Computed values

When RuO(acac) adsorbed on Ru(10-11) (acac: acetylacetonate) is calculated with rev-vdW-DF2 (remark: this method missed its lab check), the formation energy (against Ru(s), CH4(g), H2O(g) and H2(g)) is 3.55 eV.